Simulation summary

Within r²SCAN, wurtzite AlN with Zn on 8.33% of the cation sites and Ta on 4.17% of the cation sites (stress-free, one quasi-random Al42Zn4Ta2N48 cell, uniform polarization reversal through the layered hexagonal structure) (remark: the same calculation in r2SCAN+rVV10 missed its lab check; real films switch at far lower fields) is found to have an E$_{c}$,int from the path's maximum slope, forward direction of 28.0 MV/cm and an intrinsic E$_{c}$ from the steepest slope of the path (backward) of 28.2 MV/cm.

Within r2SCAN+rVV10, polar orthorhombic (Pca21) HfO2 with Al on 3.12% of the cation sites and Nb on 3.12% of the cation sites (stress-free, one quasi-random Hf30AlNbO64 cell, uniform polarization reversal with oxygen crossing the cation planes, through Pbcm) (remark: this method missed its lab check; real films switch at far lower fields) is found to have an E$_{c}$,int from the path's maximum slope, forward direction of 15.7 MV/cm and an intrinsic E$_{c}$ from the steepest slope of the path (backward) of 15.6 MV/cm.

Within GGA-PBEsol, Y-substituted wurtzite Al$_{0.83}$Sc$_{0.17}$N (2.08% cation-site substitution) (stress-free, one quasi-random Al39Sc8YN48 cell, uniform polarization reversal through the layered hexagonal structure) (remark: the same calculation in r2SCAN+rVV10 missed its lab check; real films switch at far lower fields) is found to have an E$_{c}$,int from the path's maximum slope, forward direction of 17.0 MV/cm and an intrinsic E$_{c}$ from the steepest slope of the path (backward) of 17.1 MV/cm.

Lu-substituted wurtzite Ga$_{0.75}$Sc$_{0.25}$N (4.17% cation-site substitution) (stress-free, one quasi-random Ga34Sc12Lu2N48 cell, uniform polarization reversal through the layered hexagonal structure) was studied in r2SCAN+rVV10 (remark: this method missed its lab check; real films switch at far lower fields), where its E$_{c}$,int from the path's maximum slope, forward direction equals 23.3 MV/cm and its intrinsic E$_{c}$ from the steepest slope of the path (backward) equals 23.0 MV/cm.

Within r²SCAN, wurtzite AlN with Sc on 16.7% of the cation sites ((0001) film at +2% biaxial strain, one quasi-random Al40Sc8N48 cell, uniform polarization reversal through the layered hexagonal structure) (remark: the same calculation in r2SCAN+rVV10 missed its lab check; real films switch at far lower fields) is found to have an E$_{c}$,int from the path's maximum slope, forward direction of 22.3 MV/cm and an intrinsic E$_{c}$ from the steepest slope of the path (backward) of 22.2 MV/cm.

Within GGA-PBEsol, polar orthorhombic (Pca21) ZrO$_{2}$ with Mg on 3.12% of the cation sites and compensating vacancies on 1.56% of the O sites ((001) film at +1% biaxial strain, one quasi-random Zr31MgO63 cell, uniform polarization reversal with oxygen crossing the cation planes, through Pbcm) (remark: the same calculation in r2SCAN+rVV10 missed its lab check; real films switch at far lower fields) is found to have an E$_{c}$,int from the path's maximum slope, forward direction of 14.3 MV/cm and an intrinsic E$_{c}$ from the steepest slope of the path (backward) of 14.1 MV/cm.

Within r²SCAN, Be-substituted wurtzite ZnO (50% cation-site substitution) (stress-free, one quasi-random Zn24Be24O48 cell, uniform polarization reversal through the layered hexagonal structure) (remark: the same calculation in r2SCAN+rVV10 missed its lab check; real films switch at far lower fields) is found to have an E$_{c}$,int from the path's maximum slope, forward direction of 31.0 MV/cm and an intrinsic E$_{c}$ from the steepest slope of the path (backward) of 31.0 MV/cm.

Zr-doped wurtzite AlN with Zr on 12.5% of cation sites and charge-compensating vacancies on 4.17% of cation sites (stress-free, one quasi-random Al40Zr6N48 cell, uniform polarization reversal through the layered hexagonal structure) was studied in r²SCAN (remark: the same calculation in r2SCAN+rVV10 missed its lab check; real films switch at far lower fields), where its E$_{c}$,int from the path's maximum slope, forward direction equals 21.7 MV/cm and its intrinsic E$_{c}$ from the steepest slope of the path (backward) equals 21.4 MV/cm.

Y/Ta co-substituted Pca2₁ HfO$_{2}$ (Y on 6.25% of cation sites, Ta on 6.25% of cation sites) (stress-free, one quasi-random Hf28Y2Ta2O64 cell, uniform polarization reversal with oxygen crossing the cation planes, through Pbcm) was studied in GGA-PBEsol (remark: the same calculation in r2SCAN+rVV10 missed its lab check; real films switch at far lower fields), where its E$_{c}$,int from the path's maximum slope, forward direction equals 18.3 MV/cm and its intrinsic E$_{c}$ from the steepest slope of the path (backward) equals 18.3 MV/cm.

wurtzite GaN with Zn on 12.5% of the cation sites and Ti on 12.5% of the cation sites (stress-free, one quasi-random Ga36Zn6Ti6N48 cell, uniform polarization reversal through the layered hexagonal structure) was studied in r2SCAN+rVV10 (remark: this method missed its lab check; real films switch at far lower fields), where its E$_{c}$,int from the path's maximum slope, forward direction equals 28.8 MV/cm and its intrinsic E$_{c}$ from the steepest slope of the path (backward) equals 29.5 MV/cm.

polar orthorhombic (Pca21) HfO$_{2}$ with Sr on 3.12% of the cation sites and compensating vacancies on 1.56% of the O sites (stress-free, one quasi-random Hf31SrO63 cell, uniform polarization reversal with oxygen crossing the cation planes, through Pbcm) was studied in DFT-LDA (remark: the same calculation in r2SCAN+rVV10 missed its lab check; real films switch at far lower fields), where its E$_{c}$,int from the path's maximum slope, forward direction equals 18.9 MV/cm and its intrinsic E$_{c}$ from the steepest slope of the path (backward) equals 18.9 MV/cm.

Within r²SCAN, Ce-substituted Pca2₁ Hf$_{0.5}$Zr$_{0.5}$O$_{2}$, 6.25% of cation sites ((111) film at +2% biaxial strain, one quasi-random Hf15Zr15Ce2O64 cell, uniform polarization reversal through the tetragonal structure) (remark: the same calculation in r2SCAN+rVV10 missed its lab check; the tetragonal structure is distorted; real films switch at far lower fields) is found to have an E$_{c}$,int from the path's maximum slope, forward direction of 8.5 MV/cm and an intrinsic E$_{c}$ from the steepest slope of the path (backward) of 7.7 MV/cm.